Simulation summary

LAK ΔSCF on r2SCAN geometries predicts that a Ga atom (with a share of the trapped electrons; neighbours O at 1.94, 1.94, 1.96 and 2.03 Å; nearest metal Ga at 2.49 Å; 2.66 Å from the defect) at an O vacancy holding one H (charge -1; as H on metal; the missing O was bonded to 2 Ga and 1 Zn; nearest metals Ga at 1.9 Å, Zn at 2.1 Å, Ga at 2.7 Å, Ga at 3.1 Å and Zn at 3.4 Å) in InGaZnO4 (amorphous) (remark: not checked against measurements; a learned potential made the glass; it may ionize in a larger cell; metals trap two of the electrons, and in HSE06 such forms are almost never as stable as charge +1; without the cell's charged background, about 0.2 eV higher per unit of positive charge) has a Ga 2p BE shift vs. mean Ga BE of the defect-free film of -0.83 eV.